FeRhCoGa in F-43m, cubic
functional: GGA-PBEsol
Debye characteristic temperature from elastic data: 383.8 K

Ca2Sn2SeS3 in I4/mmm, tetragonal
functional: r²SCAN
Debye characteristic temperature from elastic data: 320.9 K

double perovskite LiLa2NbO6
functional: GGA-PBEsol
Debye characteristic temperature from elastic data: 423.8 K

Mn4Co3CuZn8 in Fmmm, orthorhombic
functional: SevenNet-0 (machine-learned potential)
Debye characteristic temperature from elastic data: 300.5 K

Sr2Bi3 in Immm, orthorhombic
functional: GGA-PBEsol
Debye characteristic temperature from elastic data: 155.6 K

Zr2AlN in C2/m, monoclinic
functional: r²SCAN
Debye characteristic temperature from elastic data: 506.6 K

RhPtGe2 in Pmn2_1, orthorhombic
functional: GGA-PBEsol
Debye characteristic temperature from elastic data: 342.1 K

NaCuTiF6 in P312
functional: PET-MAD-S 1.6 (machine-learned potential)
Debye characteristic temperature from elastic data: 362.6 K

BaAg2Bi2 in P2_1/m, monoclinic
functional: GGA-PBEsol
Debye characteristic temperature from elastic data: 156.5 K

Y3C in Immm
functional: GGA-PBEsol
remark: doubtful: it relaxed to a cell whose proportions differ from the given one's by over 8%
Debye characteristic temperature from elastic data: 316.2 K

K4LiCuAsSb in Cm, monoclinic
functional: r²SCAN
Debye characteristic temperature from elastic data: 193.8 K

SnSi3C in Imm2, orthorhombic
functional: PET-MAD-S 1.6 (machine-learned potential)
Debye characteristic temperature from elastic data: 503.4 K

Sc3ZrO in Cm, monoclinic
functional: r²SCAN
Debye characteristic temperature from elastic data: 409.6 K

Ta2WGe3Si3 in C2, monoclinic
functional: GGA-PBEsol
Debye characteristic temperature from elastic data: 482.4 K

Ni8Zr5Ti3 in I4/mmm, tetragonal
functional: EAM (force field)
Debye characteristic temperature from elastic data: 350.7 K

Nb3Mo2CrC6 in C2/m, monoclinic
functional: PET-OMat-S (machine-learned potential)
Debye characteristic temperature from elastic data: 673.1 K

CaZnPH in P6_3mc, hexagonal
functional: GGA-PBEsol
Debye characteristic temperature from elastic data: 489.8 K

Rb2NaIrBr6 in P-3m1, trigonal
functional: GGA-PBEsol
Debye characteristic temperature from elastic data: 113.7 K

MgScZr2 in P4mm
functional: GGA-PBEsol
Debye characteristic temperature from elastic data: 301.3 K

Sc4TeSe3 in Pm-3m, cubic
functional: PET-OMat-S (machine-learned potential)
Debye characteristic temperature from elastic data: 273.9 K

Ba3CuIn in C2/m, monoclinic
functional: GGA-PBEsol
Debye characteristic temperature from elastic data: 112.2 K

In2Ga3AsSb4 in Imm2, orthorhombic
functional: GGA-PBEsol
Debye characteristic temperature from elastic data: 231.2 K

RbSe3 in P-1, triclinic
functional: PET-OMat-S (machine-learned potential)
Debye characteristic temperature from elastic data: 103.4 K

ZrSnGeSiO8 in Pm, monoclinic
functional: MACE-MPA-0 (machine-learned potential)
Debye characteristic temperature from elastic data: 664.2 K

Ti2Cr2C3 in C2/m, monoclinic
functional: GGA-PBEsol
Debye characteristic temperature from elastic data: 756.3 K

SrCa2Zn2Ga7 in R-3m, rhombohedral
functional: PET-OMat-S (machine-learned potential)
Debye characteristic temperature from elastic data: 279.3 K

Rb2NaLiCu2As2 in Pm
functional: r²SCAN
Debye characteristic temperature from elastic data: 187.5 K

Ta2VRu5 in Pbam, orthorhombic
functional: GGA-PBEsol
Debye characteristic temperature from elastic data: 412.0 K

Al4NPAs2 in I-42m, tetragonal
functional: GGA-PBEsol
Debye characteristic temperature from elastic data: 480.1 K

Ca3Cd4 in Immm, orthorhombic
functional: r²SCAN
Debye characteristic temperature from elastic data: 200.6 K

ScFe2GeC in Cmcm, orthorhombic
functional: SevenNet-l3i5 (machine-learned potential)
Debye characteristic temperature from elastic data: 394.4 K

BeSiAs2 in Pmn2_1, orthorhombic
functional: GGA-PBEsol
Debye characteristic temperature from elastic data: 454.0 K